optB88-vdW//rev-vdW-DF2 predicts that the reaction Rh(acac)(cod)* + O* → Rh(acac)* + cyclo[CH(O)CH2CH2CHCHCH2CH2CH]* on Rh(111) precovered with 7.6 O per nm² (1.57 nm² cell, acac: acetylacetonate, cod: 1,5-cyclooctadiene) (remark: the same calculation in rev-vdW-DF2 missed its lab check on clean surfaces' barriers; the layer rearranges into a higher form than its reference, and a lower one may exist; the layer has a lower arrangement that the search missed; the barrier may be too high, as the path starts above the reactants' lowest state; the search may have missed a lower arrangement of the layer; the barrier may be too low, as DFT didn't follow the whole path; DFT didn't follow the whole path) has an activation barrier from the separately adsorbed reactants of 4.01 eV. r2SCAN+rVV10//rev-vdW-DF2 predicts that H2O* + F* → HF* + OH* over Ru(0001) at an F precoverage of 11.8 per nm² (cell cross-section 1.02 nm^2) (remark: the same calculation in rev-vdW-DF2 missed its lab check on clean surfaces' barriers) has an activation barrier from the separately adsorbed reactants of 0.84 eV. RPBE//rev-vdW-DF2 gives the reaction MoCl4* + Al* → MoCl3* + AlCl* on Mo(321) precovered with 5.4 Al per nm² (1.11 nm² cell) (remark: it may split as it lands; only an estimate, as no saddle converged) an activation barrier from the separately adsorbed reactants of 0.59 eV. RPBE//rev-vdW-DF2 predicts that the reaction ZrCp2Cl* + AlH3Cl* → ZrHCp2Cl* + AlH2Cl* on Al-terminated D023-ZrAl3(110) (remark: the path may rise further; the barrier may be far too high, as the path may not begin at the reactant's lowest pose; only an estimate, as no saddle converged; further bonds break past the saddle) has an activation barrier from the separately adsorbed reactants of 1.01 eV.